In₃GaSb₄ in #115, neutral In-site vacancy (site 1 of 2), 32-site supercell, all Δμ = 0 relative to the elemental phases by PBEsol (remark: doubtful) -> defect formation energy 1.88 eV
CaSnO₃ (calcium stannate) in #148, Na on the Ca site, 1 out of 8 by PBEsol -> total spin magnetic moment of the cell 1 Bohr magnetons, largest on-site spin moment 0.068 Bohr magnetons
InGa₄P₅ in #160 by LDA -> calculated VBM–CBM gap 1.01 eV
Mo₃Al₈ in #12, Re on the Mo site (12-fold site), 1 out of 9 by PBEsol -> substitution energy E_sub 0.71 eV